Crystal  Symmetry  Case  Method  Remark  Result
TaMoN  R3m  (11-20) surface, 5.9 Å film  BEEF-vdW  -  density of states within about 0.2 eV of the Fermi level 0.636 states/eV per atom
hexagonal Sn  #194  -  r2SCAN meta-GGA  -  density of states within about 0.2 eV of the Fermi level 0.026 states/eV per atom
orthorhombic LiO3  #44  (010) surface, film 12.4 angstroms in thickness  HSE06 hybrid DFT  doubtful: it includes the strain energy of another functional's geometry  surface energy 0.42 J/m²
cubic AuInSb  #216  (110) surface, film 11.8 angstroms in thickness  WC  -  surface energy 0.56 J/m²